Calculated properties

r²SCAN predicts that the (11-20) surface plane of ε-Fe2N-type W2C (10.4 Å thick layer) has an average nearest-neighbor distance of 2.076 Å, a film thickness (nucleus to nucleus) of 9.000 Å and a minimum nearest-neighbour distance of 2.036 Å. GGA-PBEsol gives the (10-10) surface plane of HfOsAs [P-62m, No. 189] (11.3 Å thick layer) (remark: doubtful: the cells may differ in a second way, such as a distortion that only some of them made, so their differences needn't come from the stated change) an average nearest-neighbor distance of 2.559 Å. GGA-PBEsol predicts that the (100) surface plane of MnN [I4/m, No. 87] (11.1 Å thick layer) has an average nearest-neighbor distance of 1.793 Å, a film thickness (nucleus to nucleus) of 9.645 Å and a minimum nearest-neighbour distance of 1.764 Å. r²SCAN predicts that the (010) surface of Y2Cu2O5 [C2/m] (5.8 Å film) has an average nearest-neighbor distance of 1.947 Å, a film thickness (nucleus to nucleus) of 3.978 Å and a minimum nearest-neighbour distance of 1.812 Å. GGA-PBEsol gives a (001)-oriented slab of SrIrIn2 (around 8 angstroms thick, outermost indium swapped out for aluminum) an average nearest-neighbor distance of 2.647 Å, a vertical height h between the lowest and highest atoms of 6.297 Å and a distance from a substituted site to the nearest host atom in the film of 2.433 Å. HSE gives the (11-20) surface of SrTa2O6 [P-31m] (10.6 Å film) an average nearest-neighbor distance of 1.971 Å, a film thickness (nucleus to nucleus) of 9.721 Å and a minimum nearest-neighbour distance of 1.774 Å. r²SCAN gives the (110) surface plane of Zr2AuZn [P4/mmm, No. 123] (8.7 Å thick layer) an average nearest-neighbor distance of 2.859 Å, a film thickness (nucleus to nucleus) of 6.598 Å and a minimum nearest-neighbour distance of 2.832 Å. HSE06+D3 predicts that a sheet of Ga2SeS [Pmn21] (1 layer) has an average nearest-neighbor distance of 2.364 Å, a vertical height h between the lowest and highest atoms of 4.855 Å, a lattice constant a of 3.671 Å and a b-axis length of 6.353 Å. GGA-PBEsol predicts that a (110) film of MnAl4 (about 9 Å thick ({210} on the underlying cubic axes), with In for the outermost Al) has an average nearest-neighbor distance of 2.641 Å, a vertical height h between the lowest and highest atoms of 8.856 Å and a distance from a substituted site to the nearest host atom in the film of 2.855 Å. r²SCAN predicts that the (110) surface plane of HfTa2Mn3 [P4/mmm, No. 123] (8.6 Å thick layer) has an average nearest-neighbor distance of 2.623 Å, a film thickness (nucleus to nucleus) of 6.866 Å and a minimum nearest-neighbour distance of 2.582 Å. r²SCAN gives the (001) surface plane of SrPt4Ga2 [P42/mnm, No. 136] (10.0 Å thick layer) an average nearest-neighbor distance of 2.593 Å, a film thickness (nucleus to nucleus) of 8.164 Å and a minimum nearest-neighbour distance of 2.460 Å. GGA-PBEsol predicts that a (100)-oriented slab of La2Pd2Ge (~11 Å thick, indexed on the ordered crystal's axes, outermost La replaced by Y) has an average nearest-neighbor distance of 2.762 Å, a vertical height h between the lowest and highest atoms of 9.840 Å and a distance from a substituted site to the nearest host atom in the film of 2.941 Å. r²SCAN predicts that the (100) surface plane of MoRh4Pt4 [I4/mmm, No. 139] (12.2 Å thick layer) has an average nearest-neighbor distance of 2.660 Å, a film thickness (nucleus to nucleus) of 10.78 Å and a minimum nearest-neighbour distance of 2.563 Å. HSE gives the (11-20) surface plane of KIrS2 [P-3m1, No. 164] (3.7 Å thick layer) an average nearest-neighbor distance of 2.474 Å, a film thickness (nucleus to nucleus) of 2.949 Å and a minimum nearest-neighbour distance of 2.217 Å. r²SCAN gives the (110) surface plane of La2IrPd [P4/mmm, No. 123] (7.6 Å thick layer) an average nearest-neighbor distance of 3.010 Å, a film thickness (nucleus to nucleus) of 5.151 Å and a minimum nearest-neighbour distance of 2.886 Å. r²SCAN predicts that the (110) surface plane of Ir4RhAl5 [P4/mmm, No. 123] (8.5 Å thick layer) has an average nearest-neighbor distance of 2.538 Å, a film thickness (nucleus to nucleus) of 6.600 Å and a minimum nearest-neighbour distance of 2.491 Å. r²SCAN gives the (110) surface plane of La4AgIn [P4/mmm, No. 123] (8.3 Å thick layer) an average nearest-neighbor distance of 3.225 Å, a film thickness (nucleus to nucleus) of 6.188 Å and a minimum nearest-neighbour distance of 3.148 Å. GGA-PBEsol gives a (100) film of MgY4In3 (about 10 Å thick ({110} on the underlying cubic axes), with Pb for the outermost In) an average nearest-neighbor distance of 3.167 Å, a vertical height h between the lowest and highest atoms of 8.630 Å and a distance from a substituted site to the nearest host atom in the film of 3.122 Å. r²SCAN predicts that the (100) surface plane of SrPd2Si2 [I4/mmm, No. 139] (4.3 Å thick layer) has an average nearest-neighbor distance of 2.530 Å, a film thickness (nucleus to nucleus) of 2.399 Å and a minimum nearest-neighbour distance of 2.393 Å. r²SCAN gives the (11-20) surface plane of PtCuAl [P-3m1, No. 164] (6.4 Å thick layer) an average nearest-neighbor distance of 2.529 Å, a film thickness (nucleus to nucleus) of 4.365 Å and a minimum nearest-neighbour distance of 2.448 Å. r²SCAN gives the (10-11) surface plane of Pd3S2 [R32, No. 155] (17.5 Å thick layer) an average nearest-neighbor distance of 2.408 Å, a film thickness (nucleus to nucleus) of 15.36 Å and a minimum nearest-neighbour distance of 2.360 Å. r²SCAN gives the (110) surface plane of NbWO4 [I41md, No. 109] (9.8 Å thick layer) an average nearest-neighbor distance of 1.944 Å, a film thickness (nucleus to nucleus) of 10.05 Å and a minimum nearest-neighbour distance of 1.874 Å. r²SCAN predicts that the (100) surface plane of Sn2Ge3SeTe4 [Imm2, No. 44] (6.3 Å thick layer) has an average nearest-neighbor distance of 2.820 Å, a film thickness (nucleus to nucleus) of 4.319 Å and a minimum nearest-neighbour distance of 2.516 Å. GGA-PBEsol predicts that the (110) surface plane of ordered Fe2Ga0.5Al2.5 [P4/mmm, No. 123] (6.2 Å thick layer) has an average nearest-neighbor distance of 2.456 Å, a film thickness (nucleus to nucleus) of 5.016 Å and a minimum nearest-neighbour distance of 2.382 Å.